Q: What does r²SCAN give for substitutional lithium on an titanium site in a-Ti42Si8N50 (mean of the per-site values) (remark: not checked against measurements; a learned potential made the glass; some hops differ from the host atom's; only 2 sites gave a value; sites were chosen for an easy hop of the host's atom)?
A: The E_bind to an adjacent Ti vacancy (> 0 for attraction) is 0.07 eV and the vacancy-hop activation energy relative to Ti self-diffusion (migration barrier difference minus binding energy) is -1.04 eV.

Q: What does PBEsol on r²SCAN geometries give for substitutional bismuth on an titanium site in a-Ti35Al15N50 (mean of the per-site values) (remark: not checked against measurements; a learned potential made the glass; some hops don't start from their lowest state; some hops differ from the host atom's; only 1 site gave a value; sites were chosen for an easy hop of the host's atom)?
A: The E_bind to an adjacent Ti vacancy (> 0 for attraction) is 0.62 eV and the vacancy-hop activation energy relative to Ti self-diffusion (migration barrier difference minus binding energy) is -1.24 eV.

Task: estimate the RPBE on r²SCAN geometries result for substitutional lanthanum on an titanium site in a-TiN (mean of the per-site values) (remark: not checked against measurements; a learned potential made the glass; some hops differ from the host atom's; sites were chosen for an easy hop of the host's atom).
Answer: E_bind to an adjacent Ti vacancy (> 0 for attraction) 1.17 eV and vacancy-hop activation energy relative to Ti self-diffusion (migration barrier difference minus binding energy) -1.60 eV

Task: estimate the r²SCAN result for Hf on Ti's site in amorphous TiB2 (mean over sites) (remark: not checked against measurements; a learned potential made the glass; sites were chosen for an easy hop of the host's atom).
Answer: E_bind to an adjacent Ti vacancy (> 0 for attraction) 0.17 eV, migration barrier into a neighboring Ti vacancy 1.75 eV and vacancy-hop activation energy relative to Ti self-diffusion (migration barrier difference minus binding energy) -0.13 eV